Calculated properties

magnetite (Fe<sub>3</sub>O<sub>4</sub>), (110) surface plane, outermost layer a half-occupied layer of FeO<sub>2</sub>, subsurface Fe<sub>2</sub>O<sub>2</sub> | r²SCAN | local moment on the iron atoms nearest the surface: 3.32 μ_B